Relaxed structures from a DFT study of Al substituting for Hf at the (011) twin boundary in monoclinic HfO2

They can include metastable forms and reference structures, such as a clean host or a free molecule. Learned potentials proposed many of the starting structures, and made any amorphous part.

A periodic cell (AlHf107O216, charge -1), relaxed in r2SCAN:
324
Lattice="9.3556 -7.3571 0 5.9847 7.3571 0 -0.0218 0.1695 32.8333" pbc="T T T"
O 6.68 -4.258 0.133
O 11.794 -4.257 0.133
O 7.553 3.1 0.13
O 4.458 -0.767 0.277
O 9.571 -0.766 0.278
O 14.685 -0.767 0.277
Hf 3.456 1.236 0.315
Hf 8.571 1.235 0.316
Hf 13.683 1.236 0.316
O 9.174 -4.482 0.376
Hf 8.358 -2.563 0.374
O 4.933 2.875 0.376
O 10.046 2.875 0.377
Hf 4.115 4.794 0.373
Hf 9.229 4.793 0.372
O 1.582 0.804 0.932
O 6.696 0.804 0.93
O 11.809 0.804 0.932
O 7.238 -1.782 1.817
O 12.351 -1.783 1.817
O 8.11 5.574 1.816
O 8.566 -6.236 2.137
O 4.325 1.121 2.137
O 9.438 1.122 2.138
Hf 10.307 -4.827 2.183
O 4.502 -2.718 2.159
O 9.615 -2.717 2.159
Hf 6.064 2.531 2.184
Hf 11.178 2.531 2.184
O 5.373 4.639 2.159
Hf 5.618 -0.693 2.367
Hf 10.731 -0.694 2.368
Hf 6.489 6.664 2.366
O 6.928 -4.248 3.022
O 2.686 3.109 3.021
O 7.8 3.109 3.02
O 1.492 0.802 3.398
O 6.606 0.802 3.397
O 11.719 0.802 3.398
Hf 8.077 -2.609 3.677
Hf 13.19 -2.609 3.678
Hf 8.948 4.748 3.677
O 4.001 -0.684 3.912
O 9.114 -0.683 3.914
O 14.228 -0.684 3.912
O 9.21 -4.47 4.076
Hf 3.358 1.349 4.068
Hf 8.471 1.349 4.069
Hf 13.585 1.349 4.067
O 4.968 2.887 4.076
O 10.081 2.887 4.077
O 6.301 -1.72 4.181
O 11.413 -1.722 4.182
O 7.171 5.635 4.179
O 2.287 2.109 5.626
O 7.398 2.107 5.628
O 12.511 2.106 5.627
O 3.601 -2.553 5.705
O 8.711 -2.552 5.705
O 4.471 4.805 5.706
Hf 5.2 -1.059 5.781
Hf 10.312 -1.059 5.783
Hf 6.072 6.298 5.78
O 8.775 -6.379 5.866
O 4.534 0.978 5.868
O 9.646 0.979 5.871
Hf 9.854 -4.417 6.14
Hf 5.612 2.943 6.144
Hf 10.725 2.941 6.143
O 5.891 -2.824 6.74
O 11.001 -2.825 6.745
O 1.829 -0.468 6.688
O 6.937 -0.467 6.697
O 12.05 -0.467 6.695
O 6.764 4.535 6.739
Hf 2.971 1.104 7.386
Hf 8.08 1.105 7.391
Hf 13.195 1.104 7.386
O 8.292 -4.312 7.63
O 4.046 3.046 7.631
O 9.162 3.048 7.635
Hf 7.652 -2.269 7.657
Hf 12.763 -2.268 7.661
Hf 8.526 5.091 7.659
O 4.106 -0.789 7.759
O 9.216 -0.791 7.758
O 14.332 -0.79 7.752
O 10.566 -5.361 7.935
O 6.328 2.012 7.941
O 11.441 2.009 7.943
O 6.502 -1.655 9.225
O 11.62 -1.643 9.226
O 7.382 5.71 9.218
O 3.62 1.141 9.405
O 8.73 1.141 9.406
O 13.841 1.141 9.403
Hf 9.432 -4.735 9.527
O 8.782 -2.687 9.543
Hf 5.183 2.632 9.536
Hf 10.294 2.622 9.531
O 4.541 4.674 9.539
O 3.681 -2.688 9.555
Hf 4.757 -0.733 9.804
Hf 9.868 -0.744 9.8
Hf 5.626 6.615 9.79
O 11.185 -4.172 10.423
O 5.909 0.834 10.447
O 6.054 -4.163 10.459
O 0.79 0.826 10.457
O 11.019 0.824 10.454
O 6.935 3.185 10.457
Hf 7.224 -2.58 11.034
Hf 8.097 4.779 11.046
Hf 12.337 -2.585 11.051
O 3.187 -0.631 11.292
O 8.3 -0.613 11.312
O 13.413 -0.628 11.301
Hf 2.535 1.411 11.402
Hf 7.628 1.413 11.424
Hf 12.749 1.403 11.407
O 8.358 -4.469 11.451
O 10.548 -1.737 11.545
O 4.118 2.898 11.452
O 9.226 2.885 11.462
O 6.315 5.629 11.522
O 5.495 -1.649 11.58
O 10.763 -5.289 12.958
O 6.478 1.976 13.008
O 11.621 2.007 12.972
O 12.981 -2.55 13.096
O 7.865 -2.536 13.076
Hf 4.326 -1.025 13.142
Hf 9.474 -0.997 13.138
O 8.759 4.823 13.079
Hf 5.248 6.338 13.118
O 3.704 1.018 13.245
O 8.806 1.023 13.29
O 13.942 1.012 13.274
Hf 9.014 -4.398 13.477
Hf 9.866 2.942 13.494
Hf 4.75 2.981 13.539
O 1.125 -0.459 13.775
O 11.333 -0.494 13.809
O 5.068 -2.823 14.063
O 10.152 -2.769 14.127
O 6.093 -0.496 14.101
O 5.968 4.597 14.073
Hf 12.321 0.992 14.809
Hf 2.095 1.064 14.814
Hf 7.137 1.104 14.9
O 7.436 -4.304 14.97
Hf 6.789 -2.282 14.991
O 3.175 3.039 15.002
O 8.309 3.097 15.003
Hf 11.88 -2.247 15.068
O 13.625 -0.851 15.065
O 3.409 -0.757 15.076
O 8.454 -0.804 15.066
Hf 7.631 5.223 15.072
O 9.813 -5.196 15.308
O 10.726 2.141 15.337
O 5.526 2.268 15.367
O 1.036 -0.291 16.22
O 11.302 -0.448 16.263
Al 4.328 2.741 16.632
O 6.182 0.13 16.654
Hf 9.537 2.884 16.745
Hf 8.667 -4.506 16.758
O 7.99 -2.56 16.804
O 5.496 -2.458 16.792
O 8.456 1.131 16.812
O 13.457 1.12 16.84
O 8.934 4.846 16.831
O 10.509 -2.737 16.892
Hf 9.4 -0.895 16.866
Hf 4.304 -0.726 16.901
O 3.244 1.217 16.863
O 3.834 4.572 16.859
O 6.406 4.765 16.856
Hf 5.181 6.405 16.87
O 5.394 2.291 18.108
O 9.784 -5.25 18.246
O 10.728 2.159 18.2
Hf 6.685 -2.368 18.522
Hf 11.81 -2.437 18.482
O 13.289 -0.878 18.549
Hf 6.981 1.058 18.46
Hf 7.585 4.987 18.505
O 7.396 -4.346 18.65
O 3.069 -0.805 18.58
O 8.153 -0.834 18.565
O 8.254 2.986 18.597
Hf 12.31 1.017 18.72
Hf 2.082 1.076 18.757
O 2.993 2.974 18.839
O 10.79 -0.553 18.913
O 6.543 6.805 18.917
O 5.648 -0.557 18.998
O 5.026 -2.92 19.638
O 10.137 -2.905 19.672
O 5.947 4.459 19.688
Hf 4.703 2.896 20.021
Hf 8.962 -4.484 20.087
Hf 9.807 2.831 20.058
O 3.603 0.95 20.341
O 8.754 0.979 20.306
O 13.818 0.959 20.282
Hf 4.226 -1.088 20.417
Hf 9.332 -1.044 20.37
Hf 5.13 6.283 20.386
O 7.778 -2.516 20.506
O 12.928 -2.489 20.508
O 6.328 1.686 20.475
O 8.664 4.825 20.5
O 10.54 -5.706 20.633
O 11.458 1.696 20.587
O 5.511 -1.471 21.933
O 10.631 -1.427 21.91
O 6.41 5.934 21.927
O 8.28 -4.494 22.101
Hf 7.556 1.409 22.078
O 4.028 2.881 22.092
O 9.149 2.871 22.092
Hf 2.479 1.411 22.177
Hf 12.692 1.406 22.17
O 3.135 -0.621 22.317
O 8.236 -0.606 22.285
O 13.38 -0.598 22.304
Hf 7.152 -2.569 22.509
Hf 12.259 -2.557 22.497
Hf 8.02 4.784 22.508
O 5.905 -4.12 22.914
O 11.009 -4.11 22.899
O 6.758 3.233 22.852
O 5.923 0.867 23.245
O 0.844 0.865 23.338
O 11.057 0.866 23.302
Hf 4.716 -0.678 23.746
Hf 9.814 -0.671 23.727
Hf 5.589 6.682 23.746
Hf 9.391 -4.667 24.05
O 3.603 -2.645 23.978
O 8.72 -2.637 23.973
Hf 5.146 2.693 24.019
Hf 10.248 2.683 24.039
O 4.473 4.719 23.969
O 3.589 1.238 24.167
O 8.69 1.232 24.153
O 13.811 1.24 24.169
O 6.358 -1.773 24.336
O 11.462 -1.773 24.327
O 7.211 5.544 24.336
O 10.638 -5.049 25.614
O 6.385 2.291 25.591
O 11.497 2.293 25.608
O 4.05 -0.717 25.778
O 9.164 -0.715 25.776
O 14.276 -0.718 25.779
Hf 7.605 -2.172 25.881
Hf 12.711 -2.174 25.871
Hf 8.473 5.181 25.878
O 8.268 -4.199 25.978
O 4.023 3.159 25.973
O 9.133 3.152 25.975
Hf 2.921 1.202 26.185
Hf 8.034 1.199 26.173
Hf 13.144 1.2 26.185
O 1.686 -0.349 26.622
O 6.804 -0.349 26.634
O 11.917 -0.35 26.634
O 5.969 -2.723 27.027
O 11.082 -2.721 27.03
O 6.842 4.633 27.031
Hf 9.844 -4.27 27.43
Hf 5.6 3.084 27.42
Hf 10.713 3.083 27.426
O 8.728 -6.23 27.652
Hf 10.277 -0.887 27.75
O 4.486 1.125 27.65
O 9.598 1.126 27.65
Hf 6.034 6.468 27.748
O 3.59 -2.343 27.845
O 8.704 -2.342 27.847
Hf 5.165 -0.89 27.75
O 4.462 5.015 27.844
O 2.103 1.946 28.02
O 7.217 1.95 28.01
O 12.331 1.95 28.019
O 6.4 -1.184 29.347
O 11.513 -1.181 29.347
O 7.272 6.178 29.344
O 9.204 -4.309 29.443
O 4.961 3.047 29.436
O 10.074 3.047 29.44
Hf 7.646 -5.752 29.541
Hf 3.405 1.606 29.541
Hf 8.514 1.606 29.536
O 4.032 -0.446 29.653
O 9.144 -0.446 29.654
O 14.258 -0.446 29.653
Hf 8.037 -2.341 29.858
Hf 13.15 -2.342 29.855
Hf 8.907 5.015 29.856
O 6.818 -3.908 30.217
O 11.931 -3.907 30.216
O 7.687 3.45 30.213
O 1.946 1.066 30.982
O 7.056 1.065 30.975
O 12.172 1.065 30.981
Hf 5.561 -0.514 31.206
Hf 10.674 -0.514 31.206
Hf 6.432 6.843 31.205
O 4.468 -2.498 31.316
O 9.583 -2.497 31.317
O 5.34 4.859 31.314
O 8.816 -5.968 31.375
O 4.574 1.391 31.374
O 9.686 1.39 31.373
Hf 6.123 2.896 31.449
Hf 11.236 2.895 31.45
Hf 10.366 -4.462 31.451
O 7.191 -1.58 31.732
O 12.304 -1.581 31.732
O 8.062 5.775 31.73

A periodic cell (AlHf107O216, charge -1), relaxed in r2SCAN:
324
Lattice="9.3556 -7.3571 0 5.9847 7.3571 0 -0.0218 0.1695 32.8333" pbc="T T T"
Hf 9.831 -6.646 -0.001
Hf 5.59 0.711 -0.002
Hf 10.701 0.711 0
Hf 5.138 -2.511 0.187
Hf 10.251 -2.511 0.186
Hf 6.009 4.847 0.188
O 2.204 1.293 0.845
O 7.316 1.293 0.848
O 12.429 1.293 0.848
O 6.123 -1.014 1.217
O 11.236 -1.015 1.218
O 6.995 6.343 1.218
Hf 7.592 -4.428 1.497
Hf 3.351 2.93 1.497
Hf 8.463 2.93 1.5
O 3.518 -2.501 1.732
O 8.631 -2.501 1.73
O 4.389 4.856 1.731
O 8.728 -6.287 1.895
Hf 2.877 -0.467 1.883
Hf 7.99 -0.467 1.884
Hf 13.101 -0.467 1.886
O 4.486 1.071 1.895
O 9.599 1.07 1.896
O 5.817 -3.539 2.003
O 10.93 -3.541 2
O 6.687 3.819 2.004
O 1.8 0.295 3.441
O 6.912 0.294 3.442
O 12.024 0.294 3.445
O 8.224 -4.368 3.523
O 3.982 2.991 3.523
O 9.092 2.989 3.526
Hf 4.709 -2.876 3.596
Hf 9.826 -2.875 3.594
Hf 5.581 4.484 3.597
O 4.045 -0.837 3.684
O 9.159 -0.838 3.683
O 14.272 -0.837 3.683
Hf 9.367 -6.231 3.954
Hf 5.124 1.125 3.954
Hf 10.236 1.124 3.957
O 6.448 -2.283 4.505
O 11.567 -2.283 4.497
O 7.32 5.074 4.508
O 10.514 -4.638 4.561
O 6.268 2.718 4.562
O 11.382 2.716 4.561
Hf 2.473 -0.71 5.194
Hf 7.59 -0.711 5.196
Hf 12.702 -0.711 5.2
O 3.559 1.235 5.446
O 8.668 1.231 5.446
O 13.781 1.23 5.442
Hf 7.159 -4.082 5.468
Hf 2.922 3.279 5.47
Hf 8.026 3.275 5.477
O 3.612 -2.604 5.569
O 8.727 -2.602 5.565
O 4.486 4.76 5.574
O 0.716 0.185 5.746
O 5.833 0.184 5.75
O 10.94 0.178 5.753
O 6.013 -3.454 7.034
O 11.135 -3.436 7.029
O 6.873 3.902 7.042
O 3.12 -0.671 7.209
O 8.23 -0.671 7.214
O 13.344 -0.67 7.22
Hf 8.925 -6.537 7.33
O 8.287 -4.497 7.343
Hf 4.692 0.818 7.331
Hf 9.799 0.816 7.34
O 4.057 2.867 7.358
O 9.156 2.859 7.352
Hf 4.261 -2.561 7.602
Hf 9.371 -2.555 7.598
Hf 5.125 4.809 7.621
O 1.335 1.382 8.214
O 6.433 1.385 8.247
O 11.562 1.372 8.229
O 5.4 -0.985 8.267
O 10.508 -0.985 8.28
O 6.277 6.384 8.256
Hf 2.483 2.975 8.848
Hf 6.727 -4.395 8.853
Hf 7.591 2.969 8.862
O 7.794 -2.444 9.1
O 12.909 -2.431 9.114
O 8.668 4.922 9.1
Hf 2.029 -0.394 9.162
Hf 7.142 -0.403 9.202
Hf 12.245 -0.394 9.212
O 3.617 1.089 9.243
O 4.935 -3.559 9.35
O 10.047 -3.558 9.335
O 8.73 1.085 9.26
O 13.856 1.09 9.263
O 5.851 3.886 9.408
O 0.918 0.228 10.766
O 6.024 0.239 10.767
O 11.123 0.257 10.78
O 7.362 -4.363 10.894
Hf 3.835 -2.845 10.924
Hf 8.968 -2.83 10.915
O 3.113 3.015 10.876
O 8.219 3.013 10.889
O 3.199 -0.788 11.019
O 8.318 -0.796 11.049
Hf 4.692 4.549 10.978
O 13.432 -0.77 11.052
Hf 8.501 -6.211 11.306
Hf 4.249 1.133 11.267
Hf 9.344 1.16 11.309
O 5.696 -2.302 11.623
O 10.81 -2.276 11.596
O 9.663 -4.594 11.929
O 5.361 2.726 11.921
O 6.456 5.096 11.933
O 10.506 2.778 11.952
Hf 6.706 -0.786 12.61
Hf 11.798 -0.762 12.603
Hf 1.704 -0.686 12.573
O 8.003 -2.603 12.835
O 7.802 1.227 12.78
O 12.942 1.25 12.806
O 2.739 1.301 12.822
O 8.802 4.798 12.831
Hf 6.241 -4.007 12.855
Hf 11.379 -3.985 12.859
O 13.065 -2.562 12.854
Hf 6.975 3.292 12.947
O 4.97 0.146 13.05
O 10.18 0.335 13.147
O 9.363 -7.079 13.155
O 5.692 -2.254 14.107
O 10.771 -2.192 14.069
Hf 8.199 -6.342 14.582
O 7.508 -4.377 14.605
Hf 8.899 -2.703 14.635
Hf 3.752 -2.649 14.61
O 2.626 -0.735 14.632
O 12.975 -0.717 14.635
Hf 9.024 1.087 14.594
Hf 4.155 1.166 14.567
O 5.943 2.154 14.593
O 8.356 3.046 14.564
O 3.357 3.104 14.606
O 6.07 4.584 14.592
Al 4.275 4.812 14.591
O 10.069 -4.501 14.718
O 7.861 -0.694 14.665
O 10.859 2.835 14.747
O 10.213 0.304 16.048
O 9.349 -7.089 16.072
O 5.017 0.136 16.093
Hf 6.904 3.285 16.134
Hf 6.205 -4.163 16.312
Hf 11.399 -4.151 16.315
O 12.95 -2.588 16.344
O 7.786 -2.655 16.394
O 2.752 1.231 16.421
O 8.673 4.692 16.378
O 7.816 1.249 16.46
O 12.942 1.204 16.461
Hf 1.667 -0.755 16.597
Hf 6.759 -0.755 16.575
Hf 11.862 -0.737 16.6
O 5.351 -2.362 16.938
O 10.451 -2.335 16.867
O 6.363 5.056 17.202
O 5.373 2.67 17.327
O 9.719 -4.691 17.449
O 10.607 2.626 17.515
Hf 8.533 -6.258 17.912
Hf 4.26 1.066 17.905
Hf 9.348 1.101 17.902
O 8.281 -0.835 18.134
Hf 8.93 -2.88 18.218
O 3.178 -0.832 18.158
O 13.405 -0.813 18.158
Hf 4.693 4.512 18.217
Hf 9.764 4.45 18.224
O 7.372 -4.335 18.34
O 3.094 3.038 18.326
O 11.026 -0.056 18.443
O 5.952 0.021 18.438
O 8.251 2.996 18.38
O 0.868 0.083 18.454
O 5.065 -3.276 19.778
O 10.183 -3.284 19.771
O 5.885 3.985 19.796
O 3.622 1.081 19.939
O 13.841 1.077 19.945
Hf 2.041 -0.383 20.023
Hf 7.15 -0.395 20.021
Hf 12.26 -0.384 20.017
O 8.726 1.044 19.954
O 7.818 -2.414 20.128
O 12.923 -2.406 20.13
O 8.672 4.943 20.134
Hf 6.714 -4.364 20.341
Hf 2.484 2.995 20.339
Hf 7.587 2.98 20.343
O 1.267 1.44 20.83
O 6.375 1.42 20.827
O 11.471 1.437 20.79
O 5.483 -0.94 21.112
O 10.606 -0.941 21.124
O 6.344 6.414 21.079
Hf 4.267 -2.492 21.578
Hf 9.388 -2.49 21.584
Hf 5.141 4.86 21.583
O 8.284 -4.446 21.822
O 4.04 2.909 21.831
O 9.158 2.908 21.826
Hf 8.945 -6.474 21.881
Hf 4.705 0.882 21.889
Hf 9.813 0.879 21.884
O 3.138 -0.579 22.008
O 8.253 -0.589 22.014
O 13.367 -0.579 22.01
O 5.927 -3.562 22.175
O 11.045 -3.554 22.173
O 6.806 3.813 22.181
O 0.811 0.443 23.455
O 5.929 0.454 23.461
O 11.048 0.464 23.455
O 3.611 -2.527 23.624
O 8.725 -2.532 23.625
O 4.482 4.828 23.623
Hf 7.159 -3.987 23.72
Hf 2.916 3.37 23.72
Hf 8.032 3.371 23.721
O 7.817 -6.015 23.814
O 3.572 1.339 23.819
O 8.686 1.338 23.816
Hf 2.476 -0.618 24.028
Hf 7.589 -0.618 24.029
Hf 12.703 -0.617 24.024
O 6.368 -2.169 24.494
O 11.481 -2.167 24.493
O 7.243 5.188 24.503
O 10.627 -4.543 24.852
O 6.386 2.816 24.856
O 11.502 2.817 24.859
Hf 9.393 -6.093 25.266
Hf 5.151 1.266 25.269
Hf 10.266 1.267 25.266
O 4.04 -0.69 25.5
O 9.153 -0.691 25.497
O 14.266 -0.69 25.497
Hf 4.714 -2.706 25.589
Hf 9.827 -2.707 25.587
Hf 5.585 4.651 25.588
O 8.255 -4.165 25.688
O 4.012 3.193 25.687
O 9.127 3.193 25.688
O 1.66 0.142 25.86
O 6.772 0.14 25.863
O 11.885 0.14 25.86
O 5.944 -3.001 27.188
O 11.057 -3.004 27.187
O 6.814 4.353 27.189
O 8.753 -6.129 27.281
O 4.511 1.229 27.284
O 9.624 1.229 27.282
Hf 2.952 -0.213 27.381
Hf 8.066 -0.213 27.381
Hf 13.178 -0.214 27.38
O 3.574 -2.267 27.491
O 8.688 -2.266 27.491
O 4.446 5.091 27.49
Hf 7.581 -4.159 27.692
Hf 3.34 3.198 27.693
Hf 8.453 3.198 27.693
O 2.126 1.629 28.065
O 7.24 1.629 28.067
O 12.353 1.63 28.064
O 1.499 -0.753 28.83
O 6.614 -0.752 28.833
O 11.726 -0.753 28.829
Hf 5.101 -2.337 29.046
Hf 10.214 -2.337 29.044
Hf 5.972 5.02 29.046
O 9.126 -4.313 29.152
O 4.122 -0.435 29.207
O 9.236 -0.435 29.207
O 14.349 -0.435 29.207
O 4.884 3.045 29.153
O 9.998 3.045 29.153
Hf 9.9 -6.281 29.282
Hf 5.658 1.076 29.283
Hf 10.772 1.077 29.283
O 6.731 -3.401 29.566
O 11.844 -3.401 29.566
O 7.602 3.956 29.567
O 1.93 1.446 30.816
O 7.042 1.446 30.819
O 12.158 1.447 30.816
O 3.964 -2.418 30.945
O 9.078 -2.418 30.944
O 4.835 4.94 30.945
O 8.669 -6.134 31.029
Hf 7.868 -4.213 31.039
Hf 2.954 -0.418 30.967
Hf 8.068 -0.418 30.966
Hf 13.182 -0.418 30.967
O 4.427 1.224 31.029
O 9.54 1.224 31.029
Hf 3.626 3.145 31.039
Hf 8.739 3.145 31.04
O 6.192 -0.855 31.587
O 11.306 -0.854 31.587
O 7.063 6.502 31.587
O 6.739 -3.432 32.475
O 11.853 -3.431 32.475
O 7.61 3.926 32.477
O 9.117 -4.369 32.816
O 3.82 -0.525 32.79
O 8.933 -0.525 32.79
O 14.046 -0.525 32.791
O 4.875 2.988 32.816
O 9.988 2.988 32.817
